clean (110) face of GaAs, reaction Ga(C2H5)3(g) → Ga(C2H5)2* + C2H5* (dissociative adsorption; Ga(C2H5)2 goes to the As atom and C2H5 to the Ga atom) at two bonded surface atoms (bare Ga and bare As), cell cross-section 1.35 nm² parallel to the surface / ωB97M-V//r2SCAN+rVV10 (remark: not checked against measurements) / E_ads of the unreacted molecule (negative = bound): -1.31 eV / energy of reaction, from isolated reactants to product: -1.66 eV
Ta4N5 (tantalum nitride) (I4/m, tetragonal), point defect Ru(N), most favorable crystallographically distinct site / PBEsol on r2SCAN geometries (remark: not checked against measurements) / solution energy of Ru relative to bulk Ru and N2: 4.25 eV
CuAu-I ordered In0.5Ga0.5As (P-4m2, tetragonal), point defect Pd(Ga), net magnetization 0 μB (q = +1), 1 μB (q = 0) / HSE06 + one-dimensional multiphonon theory (remark: such values missed their lab check badly, and real capture can be far faster) / hole capture cross section by direct multiphonon emission at 300 K for the defect in charge state 0: 2.2e-14 cm² / hole capture cross section by direct multiphonon emission at 150 K for the defect in charge state 0: 4e-14 cm² / hole capture cross section by direct multiphonon emission at 450 K for the defect in charge state 0: 1.6e-14 cm² / hole capture coefficient C_p at 300 K by direct multiphonon capture, initial charge state 0: 3.9e-07 cm³/s / E_a(σ_p) near 300 K, q = 0 before capture: -0.02 eV
conversion of surface-bound CH3OH to surface-bound CH3O and one H adatom on Mo(110) with acac preadsorbed at an areal density of 2.3 nm⁻², 1.75 nm² cell, acac: acetylacetonate / harmonic transition-state theory on RPBE//rev-vdW-DF2 (remark: the layer has a lower arrangement that the search missed; the barrier may be too high, as the path starts above the reactants' lowest state; any barrier to entering the layer is left out) / common logarithm of the reaction probability per surface collision from the gas phase at 300 °C, layer blocking not included: -8.3
cubic AlP, point defect Ni(i), neutral defects at 1e20 cm⁻³ / PBEsol (partly with r2SCAN force constants) + T-matrix and Boltzmann transport (remark: the same calculation in r2SCAN missed its lab check) / κ_lat at 300 K with defect-induced IFC changes alone (defect mass set to zero): 66.4 W m-1 K-1
rutile SnO2 (P42/mnm, tetragonal), N diffusing interstitially, path: the lowest for long-range travel along one line, charge +1 / hybrid DFT (HSE06) (remark: a change of spin could lower the barrier; a rival form or path lies close; the supercell may bias an open shell's anisotropy; not checked against measurements) / dE_m/dε for in-plane biaxial strain, (001) plane (ε > 0 in tension): 3 meV/% / min. dE_m/dε over orientations (uniaxial stress ∥ [100], tensile ε > 0): -12 meV/% / (∂E_m/∂ε)_max over orientations, uniaxial stress along [100], tension positive: 14 meV/%
m-ZrO2, point defect Co(Zr), charge 0, spin 5/2, about C1 symmetry, nucleus: Zr with 7 O at 2.05 to 2.26 Å, 3.8 Å from the atom with the most spin / DD-PBE0 on HSE06 geometries (remark: hardly checked against measurements for such a metal; the isotropic part lacks core polarization) / anisotropic component (A∥ − A_iso)/2 of the ⁹¹Zr hyperfine tensor: -0.61 MHz
diamond cubic Si (Fd-3m), As on Si's site next to Sb on Si's site, net spin 1 μB at charge +1 and 0 μB at charge 0 / DD-r2SCAN (remark: it has rearranged away from the named sites; the pair isn't bound at some charges; such values missed their lab check) / lattice relaxation energy in charge state +1, starting from the relaxed structure of charge state 0: 0.70 eV
H-saturated 3C-SiC(001) (2×1) surface, neutral S atom on C's site, cell cross-section 1.52 nm² parallel to the surface / r2SCAN+rVV10 (remark: this method missed its lab check) / segregation energy from layer 8 to the first subsurface layer (negative if favourable): -0.20 eV / segregation energy from the eighth atomic layer to the fourth atomic layer (between the dimer rows) (negative if favourable): 0.05 eV / segregation energy from the eighth atomic layer to the fourth atomic layer (under a dimer row) (negative if favourable): 0.59 eV / segregation energy to the sixth atomic layer, referenced to the eighth layer (negative if favorable): 0.19 eV
gallium interstitial near the heterointerface of an amorphous HfO2 film on amorphous InGaZn4O7, site in a-HfO2 at 0.1 Å from interface no. 2, coordinated by 5 O in the +3 state and by 5 O in the +1 state / DFT (r2SCAN) (remark: one site in one model; shallow levels aren't counted) / stable charge state q for any E_F in the a-InGaZn4O7 gap: 3 e
antipolar orthorhombic Pbca HfO2 with a gadolinium cation fraction of 12.5% and a compensating oxygen-vacancy concentration of 3.12% of O sites, +2% biaxial strain relative to the polar phase's (001) plane, lowest-energy orientation for this phase, one Hf28Gd4O62 SQS cell / r2SCAN+rVV10 (remark: not checked against measurements) / relative energy with respect to the ferroelectric Pca2_1 film: -18.7 meV per formula unit
amorphous In-Zn oxide (In:Zn = 1:2), Zn atom (bonded to 3 O and 1 H; to 5 O without the defect; 1.71 Å from the defect) at an O vacancy holding one H (charge -1; as H on metal; the missing O was bonded to 1 In and 3 Zn; nearest metals Zn at 1.9 Å, Zn at 2.1 Å, In at 2.3 Å, Zn at 2.4 Å and Zn at 2.8 Å) / LAK on r2SCAN geometries (remark: such values missed their lab check; a learned potential made the glass; it may ionize in a larger cell; metals trap two of the electrons, and in HSE06 such forms are almost never as stable as charge +1) / ⁶⁷Zn quadrupolar coupling constant C_Q: -19.1 MHz
CH2CHC(a) → CHCHC(a) + H(a) on Ti5Si3(0001)-Si/Ti / harmonic transition-state theory on optB88-vdW//rev-vdW-DF2 (remark: the same calculation in rev-vdW-DF2 missed its lab check on barriers; the program warned about an electronic state) / log10 k_f(200 °C) in s⁻¹: 5.2 / log10 k_f(300 °C) in s⁻¹: 6.6 / log10 k_f(400 °C) in s⁻¹: 7.5 / log10 of the reverse rate constant in s⁻¹ at 300 °C, per site at unit coverages: -5.2
bixbyite In2O3, N(O)-Mg(In) pair, charge +2, C1 symmetry, atom: the defect's Mg, with 5 O and 1 N as neighbours / DFT (r2SCAN) / largest eigenvalue of the on-site force-constant matrix (all other atoms held fixed): 14.8 eV/Å² / intermediate principal value of the onsite force-constant tensor Φ_ii (all other atoms clamped): 10.1 eV/Å² / smallest eigenvalue of the on-site force-constant matrix with all other atoms held fixed: 9.58 eV/Å²
bare Ta(110) surface, O atom (bonded to C, and to 3 Ta of the surface) of intact adsorbed acetylacetone (enol), at a coverage of 0.81/nm² / r2SCAN on r2SCAN+rVV10 geometries / Bader charge on O in the ground state: -1.23 e / O Bader charge (core-hole state, incl. hole charge): -0.78 e / increase in the adsorbate's Bader electron population with the core hole (an overestimate of the charge transfer): 0.61
SiCl4* on iPr-amd-precovered Si-terminated CoSi2(111) (1.3 iPr-amd per nm²), 1.49 nm² cell, iPr-amd: N,N'-diisopropylacetamidinate / RPBE//rev-vdW-DF2 (remark: the same calculation in rev-vdW-DF2 missed its lab check on clean surfaces) / ΔE_ads (negative for stable adsorption): 0.27 eV
bare Ir(111) surface, surface Ir atom (bonded to 9 Ir, and to Cl of the adsorbate; 0.1 Å above the adsorbate-free surface's top heavy atom; one of 3 alike) beside intact adsorbed GeCl4, at a coverage of 0.98/nm² / r2SCAN on r2SCAN+rVV10 geometries (remark: partly dissociated, with a bond stretched by over 18%; at best metastable, as a reacted form is lower) / Bader charge on Ir in the ground state: 0.10 e / Ir Bader charge (core-hole state, incl. hole charge): -0.06 e
(101) surface of α-cristobalite SiO2 with 4.9 Q³ silanols/nm², band of the antisymmetric C-H stretch of CH3 bonded to Si (6 modes per cell) at the reacting site before the step O-SiMe3* + SiH2Cl2 → O-SiH2Cl* + SiMe3Cl (earlier: SiMe3(NMe2) binds at O-H and loses NMe2 as HNMe2), cell covering 1.6 square nanometres / rev-vdW-DF2 (remark: such values missed their lab check in r2SCAN+rVV10) / intensity-weighted mean harmonic frequency: 3010 cm⁻¹
hexagonal BN, V(B)-Si(B) pair, at the measured lattice, charge -3, spin 1/2, about C1 symmetry, nucleus: B with 3 N at 1.42 to 1.47 Å, 3.23 Å from the atom with the most spin / DD-PBE0 on HSE06 geometries / isotropic ¹¹B hyperfine coupling constant: -0.80 MHz / ¹¹B anisotropic hyperfine constant b (A∥ = a + 2b): 1.01 MHz / e²qQ/h for ¹¹B: 3.59 MHz / ∫(ρ↑ − ρ↓) dV over the atom's Voronoi cell: 0.042 electrons
thermal ALD of RuAl on Al-terminated RuAl(100) from Ru(acac)2(CO)2, then Al(CH3CH(CH2)CH3)3, doses: 10 Pa for 2 s then 100 Pa for 10 s, with 5 s purges, acac: acetylacetonate / a mean-field microkinetic model on rev-vdW-DF2 (worse than guessing on published processes) (remark: this model missed its lab check; the precursor already loosens a ligand as it lands; the model has no sink for the precursor's carbon, so any that stays limits growth; no growth of RuAl, with solid Al2O3 favoured; that may be false, as this functional puts deposition too far uphill; the co-reactant alone keeps depositing its own metal) / net Al growth per cycle at 200 °C: 0.0063 atoms/nm² / net Al growth per cycle at 300 °C: 0.28 atoms/nm²
clean β-Si3N4(0001) surface, band of the symmetric Si-C stretch of CH3 bonded to Si (one mode per cell) at the reacting site after the step SiMe3(NMe2) → SiMe3* + NMe2*, cell covering 1.5 square nanometres / r2SCAN+rVV10 (remark: the product may have lower forms) / average interatomic distance in the bonds that stretch: 1.866 Å / longitudinal Cartesian force constant between the bonded atoms: 14.4 eV/Å² / fraction of the band's vibrational character from the assigned motion: 58 %
GaAl7N8 (Cm), interstitial K, an ordered alloy, with the pure elements as reservoirs / r2SCAN with HSE06 band edges (remark: a lower state may be missing; not checked against measurements) / defect formation enthalpy with the Fermi energy at midgap: 8.15 eV / energetically most favorable charge state, Fermi level halfway between VBM and CBM: 1 e
CHCO(a) → CH(a) + CO(a) on the rhodium (100) surface / harmonic transition-state theory on optB88-vdW//rev-vdW-DF2 (remark: the same calculation in rev-vdW-DF2 missed its lab check on barriers) / log10 k_f(200 °C) in s⁻¹: 9.4 / log10 k_f(300 °C) in s⁻¹: 10.0 / log10 k_f(400 °C) in s⁻¹: 10.4 / log10 of the reverse rate constant in s⁻¹ at 300 °C, per site at unit coverages: -0.8
CF4 on bare La2O3(0001) in its hexagonal polymorph, 0.83 intact molecules per nm² / r2SCAN+rVV10 / E_def(surface): 0.00 eV / distortion energy of the adsorbate, E_dist,ads: 0.00 eV / adsorbate-surface interaction energy relative to the deformed fragments: -0.29 eV / adsorption energy contribution from nonlocal vdW correlation: -0.17 eV / ΔZPE of adsorption: 0.01 eV / highest adsorbate harmonic frequency: 1249 cm⁻¹
an N vacancy with added O near the interface of Si3N4 on the polar faces of GaN, 6.0 Å into the GaN from interface 2, the N face, (000-1), of GaN against Si3N4 / hybrid DFT (HSE06) (remark: one site in one model; shallow levels aren't counted) / lowest-energy charge state over the entire GaN bandgap: 1 e
α-Al2O3, V(O)-La(Al) pair, lowest formation energy configuration for each q / hybrid DFT (HSE06) (remark: the supercell may bias an open shell's anisotropy; not checked against measurements) / defect level E(+2/+1) − E_v, hydrostatic strain with ΔV/V₀ = -1.5%: 4.193 eV / defect level E(+2/+1) − E_v, hydrostatic strain with ΔV/V₀ = +1.5%: 4.271 eV / ε(+2/+1) − E_VBM at -2% biaxial (001) strain: 4.567 eV / ε(+2/+1) − E_VBM at +2% biaxial (001) strain: 3.796 eV / Fermi level above E_V at which the stable charge state changes between +2 and +1, for the lowest-energy defect orientation at -1% strain under uniaxial stress along [100]: 4.269 eV / Fermi level above E_V at which the stable charge state changes between +2 and +1, for the lowest-energy defect orientation at +1% strain under uniaxial stress along [100]: 4.144 eV
gaseous Sb(SiH3), name: (silyl)antimony / binary-encounter-Bethe (BEB) theory on Hartree-Fock orbitals with an ωB97M-V threshold (remark: this method missed its lab check) / peak electron-impact TICS: 10.0 Å²
the reaction AlH2I* → AlH2* + I* on Al/Cu-terminated η2-CuAl(001) (axes b < c < a) / RPBE//rev-vdW-DF2 (remark: this method puts whole depositions too far uphill) / Δ_rE for separately adsorbed species: 0.08 eV
zinc-blende InP (F-43m, cubic), V(In)-Si(In) pair, charge -1, spin 1/2, about C1 symmetry, nucleus: In with 4 P at 2.54 to 2.61 Å, 2.55 Å from the atom with the most spin / r2SCAN on HSE06 geometries / ∫(ρ↑ − ρ↓) dV over the atom's Voronoi cell: 0.002 electrons
W(110), with half a layer of O in threefold hollows (2×1), band of the symmetric W-N stretch of N bonded to two C and two W (mixed with the torsion of CH3 bonded to N; one mode per cell) at the reacting site after the step SiMe3(NMe2) → SiMe3* + NMe2*, 1.1 nm² cell / rev-vdW-DF2 (remark: not checked against measurements; the product may have lower forms) / infrared intensity per cell for polarization perpendicular to the surface: 0.4 km/mol
In-Ga-Zn oxide (amorphous, 1:2:1 metal atomic ratio), O atom (neighbours Ga at 1.85 Å (which has 4 O), Ga at 1.95 Å (4 O), Ga at 1.97 Å (4 O); 2.09 Å from the defect) at an O vacancy (charge +2; the missing O was bonded to 2 Ga and 1 Zn; nearest metals Ga at 1.9 Å, Zn at 2.3 Å, Ga at 2.6 Å, Zn at 3.2 Å and Zn at 3.2 Å), 1 eV broadening applied, energy calibrant: measured ZnO peak / r2SCAN with a full core hole (remark: such values missed their lab check; a learned potential made the glass) / X-ray absorption onset E_onset at the O K edge (0.25 Mb criterion): 531.99 eV / center of mass of the O K-edge XAS spectrum between 528 and 548 eV: 538.63 eV / location of the 1st of 3 maxima in the O K-edge absorption cross-section: 534.3 eV / O K-edge XAS peak position (peak 2 of 3): 537.4 eV / O K-edge absorption peak energy (3rd of 3 peaks): 541.0 eV
α-Ga2O3, point defect Mn(Ga), 1 × 10^20 defects per cm^3, each with charge +1 and 3 unpaired electrons, no scattering by free carriers, mean over crystal directions / HSE06 (partly with r2SCAN force constants) + T-matrix and Boltzmann transport (remark: the same calculation in r2SCAN missed its lab check on dopants that give free carriers; the defect's scattering is probably a little low; leaves out scattering by the defect's spin or reorientation) / phonon thermal conductivity at 300 K with defect-induced force-constant changes but no mass difference: 14.2 W m-1 K-1